Computed values

1. V2NbC2 (vanadium niobium carbide) (C2/c, monoclinic): PBEsol calculated bandgap 0.00 eV
2. intermetallic NbPt (P2/m, monoclinic), at the lattice parameters of NbCu: PBEsol (remark: without LO-TO splitting) maximum zone-center phonon frequency (no LO-TO splitting) 285 cm-1
3. Cl4Fr2I2Mn (I4/mmm, tetragonal), -0.5% isotropic strain within the (001) plane: r2SCAN cell parameter a 8.087 Å, cell length c 9.573 Å, D_calc 4.756 g cm⁻³, ⟨d_NN⟩ 2.720 Å, shortest bond length from Mn to its first coordination sphere 2.280 Å, first-shell Mn bond distance (max.) 2.280 Å
4. InGaP2O8 (C2): PET-OMat-S (machine-learned potential) (remark: without LO-TO splitting) maximum zone-center phonon frequency (no LO-TO splitting) 1116 cm-1
5. ordered Si0.5Ge0.5 (P63mc, hexagonal), +1% isotropic strain within the (10-10) plane: HSE06 calculated bandgap 0.92 eV; vs lab value: Si0.5Ge0.5 (alloy, amorphous): optical gap 1.43 eV (film, hydrogenated a-Si,Ge:H, about 50 at.% Ge, magnetron sputtered, Tauc plot)
6. AsIn5NP3 (Imm2, orthorhombic), uniaxial strain ε = -2% along [100]: HISS+SOC calculated minimum direct band gap 0.761 eV, elastic strain energy 3.279 meV per atom, applied uniaxial stress (σ > 0 for tension) -2.287 GPa
7. AgCd2AlTe4 (silver cadmium aluminum telluride) (I-42m, tetragonal), P = 3 GPa: r2SCAN+D3(BJ)-ATM calculated minimum direct band gap 1.612 eV
8. magnesite (CMgO3) (R-3c, rhombohedral), P = 10 GPa: HSE06+BSE E_b (lowest direct exciton) 3.238 eV, energy of the lowest optically active exciton 5.825 eV, index of refraction at 589 nm (excitons included) 1.719; vs lab value: CMgO3 (magnesite, R-3c) at ambient pressure: refractive index 1.65 (at 589 nm, mean of the principal indices)